{"formula": "V3Mo3Si2", "sg": "R32", "case": "1 + 1 superlattice", "xc": "r²SCAN", "electronic density of states near the Fermi level (within about 0.4 eV) [states/eV per atom]": 0.464}
{"formula": "TaNbGa", "sg": "I4mm", "xc": "r²SCAN+rVV10", "electronic density of states near the Fermi level (within about 0.4 eV) [states/eV per atom]": 0.786}
{"formula": "LaAg2Al2", "sg": "I4/mmm", "xc": "MS-PBEl", "electronic density of states near the Fermi level (within about 0.4 eV) [states/eV per atom]": 0.614}
{"formula": "Ta2Nb5V5", "sg": "P2/c", "case": "2 + 2 superlattice", "xc": "r²SCAN", "electronic density of states near the Fermi level (within about 0.4 eV) [states/eV per atom]": 1.321}